surface Al(CH₃)₃ splitting into Al(CH₃)₂ and CH₃, all adsorbed, on Al/Ir-terminated IrAl(110) precovered with 7.8 CH₃ per nm², supercell area of 1.02 nm² by RPBE//rev-vdW-DF2 (remark: an adsorbed state may be short-lived; the surface itself rearranges; the layer rearranges into a higher form than its reference, and a lower one may exist; getting through the layer probably has a higher barrier; no saddle was found on the path) → energy of the proposed path's top above the separately adsorbed products 0.52 eV
the reaction N2O* → NO* + N* on Mo(110) precovered with 10.7 O per nm², 1.12 nm² cell by rev-vdW-DF2 (remark: this method missed its lab check on clean surfaces' barriers; the layer rearranges into a higher form than its reference, and a lower one may exist; the layer has a lower arrangement that the search missed; the barrier may be far too high, as the path may not begin at the reactant's lowest pose; the barrier may be far too high, as the top wasn't joined to the reactant; no saddle, as the path falls straight to the products) → energy of the proposed path's top above the separately adsorbed products 3.03 eV
the reaction AlH(CH3)2* → Al(CH3)2* + H* on Al-terminated γ-TiAl(110) precovered with 3.7 CH3CH(CH3)O per nm², 1.37 nm² cell by r2SCAN+rVV10//rev-vdW-DF2 (remark: the same calculation in rev-vdW-DF2 missed its lab check on clean surfaces' barriers; the layer rearranges into a higher form than its reference, and a lower one may exist; the search may have missed a lower arrangement of the layer; the barrier may be far too high, as the top wasn't joined to the reactant; no saddle, as the path falls straight to the products; the slab's lower magnetic state isn't used; further bonds break past the saddle) → energy of the proposed path's top above the separately adsorbed products 1.53 eV
reaction SiH₄* → SiH₃* + H* on Si-terminated NbSi₂(10-12) precovered with 7.8 CH₃O per nm², supercell area of 1.53 nm² by optB88-vdW//rev-vdW-DF2 (remark: the same calculation in rev-vdW-DF2 missed its lab check on clean surfaces' barriers; the surface itself rearranges; the layer rearranges into a higher form than its reference, and a lower one may exist; no saddle was found on the path) → energy of the proposed path's top above the separately adsorbed products 0.39 eV, energy of the proposed path's top relative to the gas-phase reactant 0.48 eV
Si₂H₆(a) → SiH₃SiH₂(a) + H(a) on Si-terminated CoSi₂(111) predosed to a coverage of 5.4 Co atoms/nm², supercell area of 1.12 nm² by optB88-vdW//rev-vdW-DF2 (remark: the same calculation in rev-vdW-DF2 missed its lab check on clean surfaces' barriers; no saddle was found on the path; a reactant or product has no intact minimum) → energy of the proposed path's top above the separately adsorbed products 0.48 eV, energy of the proposed path's top relative to the gas-phase reactant -2.48 eV